Simulation summary

Q: What does r²SCAN give for tetragonal Y₆AgIn₂ (P4₂/mnm)?
A: The average Bader volume per Y atom is 22.6 Å^3, the average Bader volume per Ag atom is 32.2 Å^3 and the average Bader volume per In atom is 42.1 Å^3.

Q: What does r²SCAN give for tetragonal MgTaNi₁₄ (P4/mmm)?
A: The mean atomic volume is 11.2 Å3/atom.

Task: estimate the r2SCAN+rVV10 result for rhombohedral ScGaTe₂ (R3̄m).
Answer: bulk resistivity times mean free path along the axis where the product is largest 268 ×10⁻¹⁶ Ω m²

Task: estimate the r²SCAN result for orthorhombic Au₅Zn₆ (Immm).
Answer: bulk resistivity times mean free path along the axis where the product is largest 11.9 ×10⁻¹⁶ Ω m²

Task: estimate the r²SCAN result for HfNiPdGa (F-43m).
Answer: shear modulus 16.9 GPa, E-modulus 49.1 GPa, Poisson's ratio 0.45, D_calc 11.4 g/cc, B 170 GPa and universal anisotropy index (5G_V/GR + KV/KR − 6) 0.11

Q: What does r²SCAN give for cubic CuNi₂O₄ (Fd3̄m)?
A: The Curie point Tc is 457 K, the mean-field transition temperature TMF is 589 K, the asymptotic Curie temperature is -658 K and the bandwidth of spin-wave excitations is 668 meV.

Q: What does r2SCAN+rVV10 give for triclinic C₉H₁₂N₄S (P1̄)?
A: The me* at 13° from [111] is 28 m_0 and the me* at 4° from [101̄] is 48 m_0.

Task: estimate the r²SCAN result for monoclinic Na₂Ni₂RuO₆ (C2/m).
Answer: Curie point Tc 105 K and mean-field transition temperature TMF 235 K

Q: What does r²SCAN give for rhombohedral PdHf₃S₆ (R3̄)?
A: The single-crystal elastic constant C11 is 145 GPa, the single-crystal elastic constant C12 is 32.3 GPa, the single-crystal elastic constant C13 is 32.0 GPa, the single-crystal elastic constant C33 is 85.4 GPa, the single-crystal elastic constant C44 is 8.8 GPa and the single-crystal elastic constant C14 is 0.2 GPa.

Task: estimate the r2SCAN shifted to the HSE06 gap result for tetragonal LiNbWO₆ (P4̄2₁m).
Answer: long-wavelength index of refraction 2.24, ε_inf 5.00, 589 nm refractive index 2.32, birefringence Δn at long wavelengths 0.056, optical anisotropy Δn (589 nm) 0.069 and reciprocal dispersive power 21

Task: estimate the r²SCAN result for triclinic SrLa₇Cu₃ZnO₁₆ (P1).
Answer: single-crystal elastic constant C45 -1.0 GPa, single-crystal elastic constant C46 -0.7 GPa and single-crystal elastic constant C56 -7.3 GPa

Q: What does r²SCAN give for monoclinic Bi₂PdIrO₈ (P2/m)?
A: The number of 5d electrons per iridium atom in filled states is 6.4, the normalized first moment of the occupied Ir 5d projected density of states about EF is -4.34 eV, the number of 2p electrons per oxygen atom in filled states is 4.9 and the normalized first moment of the occupied O 2p projected density of states about EF is -3.88 eV.

Q: What does r2SCAN shifted to the HSE06 gap with spin–orbit coupling give for orthorhombic Ca₂AgBiS₄ (Fmm2)?
A: The refractive index along the a axis at 589 nm is 3.35, the b-axis refractive index at 589 nm is 3.15 and the c-axis refractive index at 589 nm is 3.25.

Q: What does r²SCAN give for hexagonal LaC₈ (P6/mmm)?
A: The single-crystal elastic constant C11 is 721 GPa, the single-crystal elastic constant C12 is 97.0 GPa, the single-crystal elastic constant C13 is 30.8 GPa, the single-crystal elastic constant C33 is 201 GPa and the single-crystal elastic constant C44 is 19.3 GPa.

Task: estimate the r²SCAN result for Y6NiZn5 (Cmmm).
Answer: average Bader volume per Y atom 17.2 Å^3, average Bader volume per Ni atom 27.0 Å^3 and average Bader volume per Zn atom 26.7 Å^3

Q: What does r²SCAN give for trigonal BaDyIO₆ (P312)?
A: The I–O nearest-neighbor distance is 1.89 angstrom, the Dy–O nearest-neighbor distance is 2.26 angstrom and the Ba–O nearest-neighbor distance is 2.72 angstrom.